At the HSE06-D3(BJ)//r2SCAN+rVV10 level, the etch step (*Si)(*SiH)SiCl2 → the surface without it + SiCl2(g) (SiCl2 leaving; once the site has reacted with 1 HCl) on Si(110), with one H on each top Si atom (1.25 nm² cell) (remark: its k-points omit Γ, so the gap may be too wide) shows a computed gap of the thin slab with its surface states (before the step) of 2.47 eV, a highest occupied level of the slab (before the step, relative to vacuum) of -5.81 eV, a lowest unoccupied level of the slab (before the step, relative to vacuum) of -3.34 eV, a computed gap of the thin slab with its surface states (at the transition state) of 1.70 eV, a computed gap of the thin slab with its surface states (after the step, with any gaseous product gone) of 2.29 eV and a highest occupied level of the slab (after the step, with any gaseous product gone, relative to vacuum) of -5.56 eV.
At the HSE06-D3(BJ)//r2SCAN+rVV10 level, the etch step (*O)2SiF2 + CF2(g) → (*O)SiF2-CF2-*O (CF2 inserting into the Si-O back bond; once the site has reacted with 1 HF) on amorphous SiO2 slab terminated with OH at an areal density of 4.1 nm⁻² (at a site with one Si that starts bonded to F at 1.57, F at 1.58, O at 1.59 and O at 1.61 Å, whose 1.61 Å bond breaks, 1.45 nm² cell) (remark: one patch of a glass that a learned potential made; one site of one small amorphous model; the surface is metastable, as it has a lower form) shows a computed gap of the thin slab with its surface states (before the step) of 7.41 eV, a highest occupied level of the slab (before the step, relative to vacuum) of -8.98 eV, a lowest unoccupied level of the slab (before the step, relative to vacuum) of -1.57 eV and a computed gap of the thin slab with its surface states (with the products adsorbed) of 7.40 eV.